{"formula": "cubic V4ZnS8", "sg": "F-43m", "xc": "r2SCANh", "r2SCANh band gap [eV]": 1.39, "offset of the lowest direct bandgap above the fundamental bandgap with the r2SCANh hybrid functional [eV]": 0.00}